DFT (r2SCAN) run on a-InGaZnO₄, O atom (bonded to 2 In, 1 Ga and 1 Zn; 3.01 Å from the defect) at interstitial H (charge -1; as H on metal; nearest metals Zn at 1.6 Å, Ga at 1.7 Å, Zn at 3.0 Å, Zn at 3.2 Å and Ga at 3.3 Å) (remark: not checked against measurements; a learned potential made the glass; usually not the lowest form at this charge; without the cell's charged background, about 0.2 eV higher per unit of positive charge; with the core hole its sign may differ) finished: initial-state oxygen 1s core-electron binding energy minus its mean value in the film without defects = 0.27 eV, initial-state O 1s core-level binding energy shift relative to the same atom in the defect-free structure = -0.10 eV